Compound	Symmetry	Case	Theory	Remark	Volume [Å³/atom]
Ta3C2	R-3m	-	MACE-MPA-0 (machine-learned potential)	-	12.7
AgSn2	R-3m, #166	-	r²SCAN-L	-	26.2
Mg4Sc3Ag	Im-3m, #229	-	r2SCAN	-	22.1
Cs2TiBr4Cl2	I4/mmm, #139	-	PET-OMat-S (machine-learned potential)	-	36.3
KS	Immm	-	PBEsol	doubtful: it relaxed to a cell whose proportions differ from the given one's by over 8%	31.8
CuAgGa2Br8	C2, #5	pressure: 3 GPa	PET-OMAD-S (machine-learned potential)	-	25.5
Rb2MgSiO4	I-42m, #121	-	MACE-MPA-0 (machine-learned potential)	-	16.6
Ba2SrAs2	P-3m1, #164	-	r2SCAN	-	36.6